First-principles data

## trigonal Sr2YS3 (P-3m1)
DFT (r2SCAN) results
wavelength (dip in reflectance): 550 nm
reflectance (dip in reflectance): 3 %

## Ti2Rh9Zn (P4/mmm)
DFT (r2SCAN) results
wavelength (dip in reflectance): 510 nm
reflectance (dip in reflectance): 62 %